Computed values

| crystal | symmetry | system | method | remark | cut-off frequency below which phonon modes account for 50% of the lattice heat conduction [THz] | phonon mean free path at 50% cumulative thermal conductivity [nm] |
|---|---|---|---|---|---|---|
| C | Fd-3m | interstitial fluorine, RTA solution at 300 K, charge-neutral centers with 1 unpaired electron, N_def = 1×10^20 cm^-3 | HSE06 (partly with r2SCAN force constants) + T-matrix and Boltzmann transport | the same calculation in r2SCAN missed its lab check; leaves out scattering by the defect's spin or reorientation; from a small supercell, whose images affect the defect strongly; rough, as an atom is too loosely held to be harmonic | 12 | 400 |
| wurtzite BeO | - | boron atom occupying a beryllium lattice site, defect charge -1, B in a relaxed off-site position, scattering by free carriers excluded, 1e20 defects per cm³, at 300 K within the RTA | PBEsol (partly with r2SCAN force constants) + T-matrix and Boltzmann transport | the same calculation in r2SCAN missed its lab check on dopants that give free carriers; the defect's scattering is probably a little low | 7.9 | 36 |
| β-Si3N4 | P6_3/m | indium atom occupying a silicon lattice site, q = -3, In relaxed off-site to a vacancy–interstitial-like geometry, no electron–phonon scattering, defect density 1e20 cm⁻³, T = 300 K, relaxation time approximation | HSE06 (partly with r2SCAN force constants) + T-matrix and Boltzmann transport | the same calculation in r2SCAN missed its lab check on dopants that give free carriers; the defect's scattering is probably a little low; this method makes the pure crystal's conductivity far too high | 3.6 | 100 |
| ZnInGaO4 | R3m | Fe on Zn's site, ordered model, charge +2, 4 unpaired electrons, no free-carrier scattering, 1e20 defects/cm³, 300 K, relaxation-time approximation | HSE06 (partly with r2SCAN force constants) + T-matrix and Boltzmann transport | the same calculation in r2SCAN missed its lab check on dopants that give free carriers; the defect's scattering is probably a little low; leaves out scattering by the defect's spin or reorientation; the real, disordered material conducts heat much less well | 1.5 | 240 |
| 3C-SiC | - | beryllium atom occupying a carbon lattice site, defect conc. 1E20/cm³, zero charge, 2 unpaired e⁻, temp. 300 K, relaxation-time approx. | HSE06 (partly with r2SCAN force constants) + T-matrix and Boltzmann transport | the same calculation in r2SCAN missed its lab check; leaves out scattering by the defect's spin or reorientation; may not be converged in the phonon mesh; from a small supercell, whose images affect the defect strongly | 1.9 | 2800 |
| wurtzite GaN | - | chlorine atom occupying a nitrogen lattice site, charge state +2, free-carrier scattering neglected, defect concentration 1 × 10²⁰ cm⁻³, T = 300 K, RTA | HSE06 (partly with r2SCAN force constants) + T-matrix and Boltzmann transport | the same calculation in r2SCAN missed its lab check on dopants that give free carriers; the defect's scattering is probably a little low | 2.0 | 1200 |
| zinc-blende AlAs | - | hafnium atom occupying an aluminum lattice site, charge state +1, free-carrier scattering neglected, defect concentration 1 × 10²⁰ cm⁻³, T = 300 K, RTA | HSE06 (partly with r2SCAN force constants) + T-matrix and Boltzmann transport | the same calculation in r2SCAN missed its lab check on dopants that give free carriers; the defect's scattering is probably a little low | 2.6 | 83 |
| bixbyite In2O3 | Ia-3 | Sr on In's site, S6-symmetric In site, charge -1, no free-carrier scattering, 1e20 defects/cm³, 300 K, relaxation-time approximation | PBEsol (partly with r2SCAN force constants) + T-matrix and Boltzmann transport | the same calculation in r2SCAN missed its lab check on dopants that give free carriers; the defect's scattering is probably a little low | 1.4 | 130 |
| MgO | Fm-3m | carbon atom occupying an oxygen lattice site, charge state -2, free-carrier scattering neglected, defect concentration 1 × 10²⁰ cm⁻³, T = 300 K, RTA | HSE06 (partly with r2SCAN force constants) + T-matrix and Boltzmann transport | the same calculation in r2SCAN missed its lab check on dopants that give free carriers; the defect's scattering is probably a little low | 5.6 | 45 |
| wurtzite AlN | - | gold atom occupying an aluminum lattice site, within the relaxation time approximation at 300 K, 1 × 10^20 defects per cm^3, each with charge +1 and 3 unpaired electrons, no scattering by free carriers | HSE06 (partly with r2SCAN force constants) + T-matrix and Boltzmann transport | the same calculation in r2SCAN missed its lab check on dopants that give free carriers; the defect's scattering is probably a little low; leaves out scattering by the defect's spin or reorientation; from a small supercell, whose images affect the defect strongly | 6.5 | 69 |
| alpha-Al2O3 | - | interstitial silicon, charge state +4, free-carrier scattering neglected, defect concentration 1 × 10²⁰ cm⁻³, T = 300 K, RTA | r2SCAN + T-matrix and Boltzmann transport | this method missed its lab check on dopants that give free carriers; the defect's scattering is probably a little low | 3.8 | 73 |
| zinc-blende GaAs | - | boron atom occupying an arsenic lattice site, charge state -2, free-carrier scattering neglected, defect concentration 1 × 10²⁰ cm⁻³, T = 300 K, RTA | HSE06 (partly with r2SCAN force constants) + T-matrix and Boltzmann transport | the same calculation in r2SCAN missed its lab check on dopants that give free carriers; the defect's scattering is probably a little low | 1.5 | 310 |
| zinc-blende GaP | F-43m | C on P's site, charge -1, no free-carrier scattering, 1e20 defects/cm³, 300 K, relaxation-time approximation | r2SCAN + T-matrix and Boltzmann transport | this method missed its lab check on dopants that give free carriers; the defect's scattering is probably a little low | 1.9 | 780 |
| zinc-blende GeSi | F-43m | chromium atom occupying a germanium lattice site, RTA solution at 300 K, ordered approximant, uncharged defects at 1 x 10^20/cm3, 2 unpaired e⁻ per defect | PBEsol (partly with r2SCAN force constants) + T-matrix and Boltzmann transport | the same calculation in r2SCAN missed its lab check; leaves out scattering by the defect's spin or reorientation; from a small supercell, whose images affect the defect strongly; the real, disordered material conducts heat much less well | 1.4 | 680 |
| cubic BAs | F-43m | P on B's site, neutral, 1e20 defects/cm³, 300 K, relaxation-time approximation | HSE06 (partly with r2SCAN force constants) + T-matrix and Boltzmann transport | the same calculation in r2SCAN missed its lab check; rough, as its electronic state depends on the k-points; the force constants are rough | 4.6 | 120 |
| beta-Ga2O3 | - | beryllium atom occupying a gallium lattice site, Ga_tet site, net charge -1, defect conc. 1E20/cm³, temperature 300 K, relaxation-time approx., excluding free-carrier scattering | PBEsol (partly with r2SCAN force constants) + T-matrix and Boltzmann transport | the same calculation in r2SCAN missed its lab check on dopants that give free carriers; the defect's scattering is probably a little low; the change in the bonds probably reaches beyond the atoms calculated | 2.1 | 82 |
| B4 ZnO | - | lanthanum atom occupying a zinc lattice site, charge state +1, free-carrier scattering neglected, defect concentration 1 × 10²⁰ cm⁻³, T = 300 K, RTA | HSE06 (partly with r2SCAN force constants) + T-matrix and Boltzmann transport | the same calculation in r2SCAN missed its lab check on dopants that give free carriers; the defect's scattering is probably a little low | 2.6 | 48 |
| zinc-blende BP | F-43m | Mo on B's site, charge -1, no free-carrier scattering, 1e20 defects/cm³, 300 K, relaxation-time approximation | PBEsol (partly with r2SCAN force constants) + T-matrix and Boltzmann transport | the same calculation in r2SCAN missed its lab check on dopants that give free carriers; from a small supercell, whose images affect the defect strongly | 5.0 | 150 |
| monoclinic HfO2 | P21/c | P on Hf's site, charge -1, P relaxed off the site, no free-carrier scattering, 1e20 defects/cm³, 300 K, relaxation-time approximation | r2SCAN + T-matrix and Boltzmann transport | this method missed its lab check on dopants that give free carriers; the defect's scattering is probably a little low; the host's anharmonic force constants fit less well than usual | 2.1 | 39 |
| AlSb | F-43m | B on Sb's site, charge -2, no free-carrier scattering, 1e20 defects/cm³, 300 K, relaxation-time approximation | r2SCAN + T-matrix and Boltzmann transport | this method missed its lab check on dopants that give free carriers; the defect's scattering is probably a little low | 1.1 | 560 |
| BN | F-43m | As on N's site, neutral, 1e20 defects/cm³, 300 K, relaxation-time approximation | PBEsol (partly with r2SCAN force constants) + T-matrix and Boltzmann transport | the same calculation in r2SCAN missed its lab check | 11 | 110 |